Computed values

We ran r2SCAN+rVV10 on a threefold-coordinated Ge atom with one dangling bond and three Ge neighbours, near the interface between HfO₂ and Ge(001) (0.7 Å into the Ge from interface 2, the lower (001) face of Ge against HfO2, total charge 0, reaction: Ge-H + H′2 → Ge-H′ + HH′) (remark: one path at one site in one model; an end point may not be fully relaxed; the path dips below its start; not checked against measurements) and found that its energy of the initial state relative to the neutral passivated site alone and H2 in the gas is -0.08 eV. When the Si-O• defect near the SiO₂/Si(001) interface in interface model 3 (5.3 Å into the amorphous SiO2 from interface 1, total charge 0, reaction: O-H + H′2 → O-H′ + HH′) is calculated with HSE06 (remark: one path at one site in one model; this method missed its lab check), the energy of the initial state relative to the neutral passivated site alone and H2 in the gas is 0.16 eV and the energy of the transition state relative to the neutral passivated site alone and H2 in the gas is 2.97 eV.